{"formula": "KNdMnWO6", "sg": "P21", "xc": "harmonic phonons in HSE06 (as a correction to r2SCAN's, with PBEsol+U's Born charges)", "⟨ωph⟩ (HSE06) [cm-1]": 322, "vibrational zero-point energy (ZPE) with the HSE06 hybrid functional [meV per atom]": 59.9, "phonon ω_min over cell-doubling q (HSE06, < 0 if imaginary) [cm-1]": 48, "highest phonon wavenumber from the HSE06 hybrid functional [cm-1]": 860, "per-axis RMS thermal displacement of O atoms at 0 K from HSE06 [Å]": 0.0573, "O mean force constant ⟨F⟩ from HSE06 [N/m]": 206}
{"formula": "Li4Ba3Sn8", "sg": "C2/m", "xc": "Meep, on r2SCAN", "wire-grid polarizer extinction ratio at 193 nm [dB]": 8.1, "wire-grid transmission for the passed polarisation at 193 nm [%]": 24}
{"formula": "Tb3GaO6", "sg": "Cmc21", "xc": "Boltzmann equation in r2SCAN", "coherence fraction κC/(κP + κC) at 300 K from r2SCAN BTE calculations [%]": 6.00, "r2SCAN Boltzmann-transport lattice thermal conductivity anisotropy (highest/lowest direction) at 300 K": 1.54, "lattice thermal conductivity along the least conductive direction at 300 K (BTE, r2SCAN) [W/m·K]": 4.67, "mean phonon Γ/ω at 300 K (r2SCAN BTE) [%]": 1.86, "Tr(κL)/3 (r2SCAN, T = 300 K) [W/m·K]": 5.77}
{"formula": "Ca4Cu3Mn2O4S4", "sg": "Ibam", "case": "temperature: 600", "xc": "PET-OMat, anharmonic (SCPH), on a structure that the potential relaxed and DFT didn't", "lowest static mode wavenumber in the superlattice at 600 K from SCPH using a machine-learned force field [cm-1]": -88, "static frequency of the softest cell-doubling mode at 600 K (SCPH, machine-learned potential) [cm-1]": -88, "static ω(Γ) of the lowest optical branch at T = 600 K (SCPH, MLIP) [cm-1]": -87, "anharmonicity score σ^A with quantum zero-point fluctuations at 600 K from SCPH using an MLIP": 0.48, "MLIP-based SCPH volume V at T = 600 K [Å³ per atom]": 15.93, "degree of anharmonicity σ at 600 K from SCPH with a machine-learning interatomic potential, neglecting zero-point vibrations": 0.49}
{"formula": "HfTi3N4", "sg": "Cmmm", "xc": "GGA-PBEsol", "modulus of rigidity [GPa]": 190, "modulus of elasticity [GPa]": 468}
{"formula": "Be5Te3Se2", "sg": "C2", "xc": "an independent-particle absorption spectrum (r2SCAN, shifted to HSE06's gap)", "theoretical offset of the absorption edge above Eg [eV]": 1.20, "double refraction for 589 nm light": 0.002, "real refractive index (589 nm)": 2.65}
{"formula": "BeSnP2", "sg": "I-42d", "xc": "HSE", "theoretical smallest valence-to-conduction band separation at the same k-point [eV]": 1.77}
{"formula": "CaCoRuO5", "sg": "P-1", "xc": "HSE", "theoretical smallest valence-to-conduction band separation at the same k-point [eV]": 2.00}